{"formula": "tetragonal ZnF2(110) grown on tetragonal GeO2(100)", "xc": "r2SCAN+rVV10 with HSE06 band edges", "valence offset (film less substrate) [eV]": -0.762, "conduction offset (film less substrate) [eV]": 1.64}
{"formula": "cubic NaBr(100) grown on rock-salt NiO(100)", "xc": "r2SCAN+rVV10 with HSE06 band edges", "valence offset (film less substrate) [eV]": -1.56, "conduction offset (film less substrate) [eV]": -0.852}
{"formula": "cubic KMgF3(100) grown on tetragonal Ba2SnO4(001)", "xc": "r2SCAN+rVV10 with HSE06 band edges", "valence offset (film less substrate) [eV]": -3.70, "conduction offset (film less substrate) [eV]": 1.67}
{"formula": "zinc-blende BeTe(110) grown on orthorhombic LaCrO3(100)", "xc": "r2SCAN+rVV10 with HSE06 band edges", "valence offset (film less substrate) [eV]": 2.74, "conduction offset (film less substrate) [eV]": 0.716}
{"formula": "tetragonal CuGaSe2(110) grown on cubic SiGe(110)", "xc": "r2SCAN+rVV10 with HSE06 band edges", "valence offset (film less substrate) [eV]": -0.730, "conduction offset (film less substrate) [eV]": -0.374}
{"formula": "cubic PbS(100) grown on tetragonal Ba2CaWO6(110)", "xc": "r2SCAN+rVV10 with HSE06 band edges", "valence offset (film less substrate) [eV]": 3.04, "conduction offset (film less substrate) [eV]": -0.757}
{"formula": "trigonal MgI2(0001) grown on hexagonal GaS(0001)", "xc": "r2SCAN+rVV10 with HSE06 band edges", "valence offset (film less substrate) [eV]": -0.614, "conduction offset (film less substrate) [eV]": 1.25}
{"formula": "Fm-3m BaF2(111) on F-43m ZnTe(111)A, fit 3", "xc": "r2SCAN+rVV10 with HSE06 band edges", "valence offset (film less substrate) [eV]": -5.20, "conduction offset (film less substrate) [eV]": 1.60}